Computed values

- TMCS on bare Ir(111), coverage 0.98 × 10¹⁴ cm⁻², molecular state: r2SCAN+rVV10 (remark: at best metastable, as a reacted form is lower in r2SCAN+rVV10) shortest bond from adsorbate Cl to surface Ir 2.58 Å, largest change in Si-Cl bond length on adsorption 0.063 Å, largest change in Si-C bond length on adsorption -0.010 Å